Simulation summary

| crystal | symmetry | case | method | ⁶⁹Ga quadrupole coupling constant [MHz] | net unpaired spin inside the atomic Voronoi polyhedron [electrons] |
|---|---|---|---|---|---|
| InGaZnO4 | P2/m | Tc on Ga's site, Ga and Zn ordered in rows, charge 0, spin 2, about Cs symmetry, nucleus: Ga with 5 O at 1.91 to 2.02 Å, 3.15 Å from the atom with the most spin | DD-PBE0 on HSE06 geometries | 14.4 | 0.006 |